Calculated properties

With PBEsol, we obtain for a neutral N vacancy (site 1 of 3) in Sc3In2N5 (C2/m) (30-atom cell, from the pure elements) a formation energy of 2.9 eV.
With r2SCAN, we obtain for a two-dimensional structure of TiSTe (P3m1, no. 156) (1 layer) a calculated band gap of 0.0 eV.
With PBE, we obtain for Cd3Hg3SeS2Te3 (Cm) a mixing enthalpy with respect to R3m CdHgSeTe and R3m CdHgSTe of -0.535 meV per atom.
Calculations on a two-dimensional structure of ε-InSe (P-6m2, no. 187) (1 layer) with PBE+D3(BJ) yield a hole effective mass (harmonic mean over directions) of 3.767 m0.
With PBEsol+D3, we obtain for Ga<sub>2</sub>CaSi<sub>2</sub> (I4/mmm, no. 139) (remark: doubtful: it includes the strain energy of another functional's geometry) a formation energy from the elements of -0.2 eV per atom.
With PBE, we obtain for ordered InGa<sub>0.5</sub>Al<sub>0.5</sub>O<sub>3</sub> (R3, no. 146) a lattice parameter a of 5.265 angstrom, a c of 13.80 angstrom, a ρ of 6.353 g/cm^3, a mean nearest-neighbor separation of 1.976 angstrom and an average nearest-neighbor distance around In (CN = 6) of 2.209 angstrom.
With PBE, we obtain for NbTa<sub>2</sub>Ge<sub>6</sub> (001) (C222, no. 21) (6.8 Å film) a DOS within ~0.2 eV of E<sub>F</sub> of 0.952 states/eV per atom.
Calculations on a Zn-for-Al substitution (site 1 of 3) in ordered Ga<sub>0.25</sub>Al<sub>0.75</sub>N (Pmc2<sub>1</sub>, no. 26) (1 in 12) with SevenNet-0 (machine-learned potential) yield a substitution energy E<sub>sub</sub> of 3.8 eV.
Calculations on a Bi-for-Ge substitution in Ca<sub>3</sub>GeO (Imma, no. 74) (1 in 6) with LDA (remark: doubtful: it includes the strain energy of another functional's geometry) yield a substitution energy E<sub>sub</sub> of -0.2 eV.
Calculations on Hf2TaNbN4 (P3m1) with r2SCAN yield a DOS within ~0.4 eV of E<sub>F</sub> of 0.232 states/eV per atom.
With RPBE, we obtain for a neutral Sn vacancy defect (next to 1 Ge and 3 Si) in ordered Sn<sub>0.5</sub>Ge<sub>0.25</sub>Si<sub>0.25</sub> (P3m1, no. 156) (32-atom cell, from the pure elements) (remark: doubtful: it includes the strain energy of another functional's geometry) a formation energy of 1.5 eV.
With r2SCANh, we obtain for InCr3O4Cl4 (Pmm2) a largest local magnetic moment (spin contribution) of 2.513 μ_B.